{"compound": "tetragonal Sr2Au3Sn4Ge", "space_group": "P-4m2, tetragonal", "method": "r2SCAN", "energy of formation [eV per atom]": -0.5}
{"compound": "monoclinic ZnSnAsP", "space_group": "Cc, monoclinic", "method": "r2SCAN shifted to the HSE06 gap", "refractive index at long wavelengths": 3.32, "electronic permittivity": 11.0, "refractive index at 589 nm": 3.98, "birefringence at long wavelengths": 0.063, "birefringence at 589 nm": 0.143, "onset of direct absorption at 1 per μm [eV]": 1.24}